With DFT (r2SCAN), we obtain for V₂GaK₃O₈ [P3̄m1] a cell volume per atom of 14.3 Å³ per atom.